DFT results

* orthorhombic CrCl₂I (Cmcm): DFT-LDA (remark: not the ground state) magnetic moment per atom 0.8 μB/atom
* (1 1 0) tetragonal VPd₂Zn surface (P4/mmm), 3.9 Å film: HSE03 (remark: doubtful: it includes the strain energy of another functional's geometry) γ_surf 1.7 J/m^2
* Hf3NbCN2 (Imm2), (100) surface, 11.1 Å film: r²SCAN average nearest-neighbor distance ⟨d_NN⟩ 2.180 Å, slab thickness d between the centres of the outermost atoms 9.306 Å, minimum nearest-neighbour distance 2.070 Å
* Mg7CuSi4 (Cm), middle pair: r²SCAN lattice parameter along the a axis 13.75 Å, cell length b 8.273 Å, cell parameter along the c axis 10.68 Å, shortest Cu···Cu pair distance d_min 2.553 Å
* Sr2ZnO3 (C2/c): HSE ΔH_f -2.4 eV atom⁻¹
* tetragonal FeCoPtNi₅ (P4/mmm), neutral iron vacancy (V_Fe), 32-atom cell, from the pure elements: N12 (remark: doubtful: it includes the strain energy of another functional's geometry) E_form 2.0 eV
* rhombohedral Sb₂Se₂Te (R3̄m), iron replacing antimony (Fe_Sb), 1 in 14: HSE calculated width of the largest electronic gap close to E_F 0.837 eV, calculated HOMO-LUMO gap 0.837 eV, net spin magnetization integrated over the cell 5 μB, largest on-site spin moment 3.867 μB
* monoclinic SrPb₂Te₃ (C2/m), tin replacing lead (Sn_Pb), 1 in 10: r²SCAN+rVV10 substitutional energy 0.5 eV
* monoclinic ZrReS₄ (C2/m): r²SCAN+rVV10 electronic density of states near the Fermi level (within about 0.4 eV) 0.399 states/eV per atom
* (0 0 1) orthorhombic Pd₈InSn₂ surface (Immm), 6.1 Å film: HSE calculated band gap 0.0 eV
* monoclinic Au₅In (P2/m), neutral antisite indium on the gold sublattice (In_Au) (site 2 of 3), 36-atom cell, Au-rich: GGA-PBEsol E_form 0.2 eV
* orthorhombic YAgSi (Pnma): v2-sregTM electronic density of states near the Fermi level (within about 0.4 eV) 0.243 states/eV per atom